DFT results

crystal  case  theory  remark  result
substitutional Pt at the Si site 1.4 Å below the Si-terminated (011) surface of MnP-type RhSi  axis convention b < a < c, Pt relaxes away from the substitutional site  r²SCAN+rVV10 on rescaled rev-vdW-DF2 geometries  the same calculation in rev-vdW-DF2 missed its lab check on pure metals  E_sub (Pt replacing Si, solid Pt and Si as references) 2.58 eV; E_seg (vs. equivalent site 4.2 Å deep, negative when this site is preferred) -0.64 eV
Zn on Ta's site in amorphous TaC  mean over sites  PBEsol on r²SCAN geometries  not checked against measurements; a learned potential made the glass  substitution energy relative to bulk Zn and bulk Ta 2.87 eV
one tin atom incorporated on the silicon sublattice in the outermost plane of the silicon-terminated (111) face of CoSi₂  -  rev-vdW-DF2  this method missed its lab check on pure metals; the thin clean slab is slightly more stable with its upper planes slid  Sn-for-Si substitution energy vs. α-Sn(s) and Si(s) -0.09 eV; E_seg (vs. equivalent site 6.1 Å deep, negative when this site is preferred) -1.79 eV
Zn in place of one Si atom 0.5 Å below the Si-terminated tetragonal MoSi2(112) surface  -  r²SCAN+rVV10 on rescaled rev-vdW-DF2 geometries  the same calculation in rev-vdW-DF2 missed its lab check on pure metals  E_sub (Zn replacing Si, solid Zn and Si as references) 0.25 eV; E_seg (vs. equivalent site 4.4 Å deep, negative when this site is preferred) -0.93 eV